Simulation summary

Formula & Symmetry & System & Theory & Result \\
\hline
3C-SiC & F$\bar{4}$3m, cubic & $\mathrm{K_{Si}}$ & DD-RSH-CAM & E(+/0) - E$_{VBM}$ 1.54 eV; E$_{CBM}$ - E(+/0) 0.91 eV; E(0/-) - E$_{VBM}$ 2.04 eV; E$_{CBM}$ - E(0/-) 0.40 eV \\
C & Fd-3m & S on C's site, in its lowest form at each charge & DFT (r2SCAN) & E(+/0) - E$_{VBM}$ 3.25 eV; ∂(ε(+1/0) − E$_{VBM}$)/∂P 2 meV/GPa; ∂(E$_{CBM}$ − ε(+1/0))/∂P 3 meV/GPa \\